DFT results

When B on N's site in BN (F-43m) (charge +1, spin 1/2, about Cs symmetry, nucleus: N with 4 B at 1.52 to 1.58 Å, 2.64 Å from the atom with the most spin, mean of 2 alike) is calculated with HSE (remark: the ground state is unsure; the sign means little, as η is near 1), the ¹⁴N quadrupole coupling constant e²qQ/h is 0.25 MHz and the η is 0.91.